First-principles data

4H-SiC(0001), with one H on each top Si atom, after replacing 3.1 H per nm² by Br, removal of one surface atom as SiBr(g), 0.98 nm² cell by RPBE//r2SCAN+rVV10 (remark: not checked against measurements; an upper bound; on the hexagonally stacked one of this polytype's two terraces) => energy of removal at the most favourable site found, using surface ligands where any are needed 8.03 eV
initially bare Ge(100), with buckled dimers (p(2×2)), after adsorbing 7.8 Cl per nm², removal of one surface atom as GeCl2(g), 1.28 nm² cell by r2SCAN+rVV10 (remark: not checked against measurements; a rebuilt layer, which a real surface needn't reach; an upper bound) => energy of removal at the most favourable site found, using surface ligands where any are needed 1.01 eV
initially bare Si(111), with adatoms and rest atoms (2×2), after adsorbing 5.2 I per nm², removal of one surface atom as SiI2(g), 1.53 nm² cell by HSE06//r2SCAN+rVV10 (remark: not checked against measurements; a rebuilt layer, which a real surface needn't reach; an upper bound) => energy of removal at the most favourable site found, using surface ligands where any are needed 3.19 eV
diamond(100)-(2×1), with one H on each dimer atom, after replacing 1.0 H per nm² by Cl, removal of one surface atom as CCl(g), 1.01 nm² supercell by rev-vdW-DF2//r2SCAN+rVV10 (remark: not checked against measurements; an upper bound) => energy of removal at the most favourable site found, using surface ligands where any are needed 9.23 eV